SrAuZnSi2 (space group I-4m2) | r²SCAN | ab-plane electron-phonon resistivity at 300 K 16.08 μΩ·cm | c-axis ρe-ph at 300 K 20.18 μΩ·cm | λ 0.365 | electron mean free path (EMFP) at 300 K 11.38 nm